Computed values

Within r²SCAN, half-Heusler CoHfSb is found to have a bulk modulus K of 155 GPa.
Within revPBE+D3, rutile MnF2 (P42/mnm) (remark: D3 may have made this false) is found to have a C33 of 147 GPa, a C44 of 25.8 GPa and a C66 of 65.8 GPa. Experimentally, MnF2 (P42/mnm) has a C33 of 169.1 GPa (single crystal, 200 K, ultrasonic velocity), a C44 of 31.85 GPa (rutile, single crystal, 300 K, ultrasonic velocity) and a C66 of 72.08 GPa (rutile, single crystal, 300 K, ultrasonic velocity).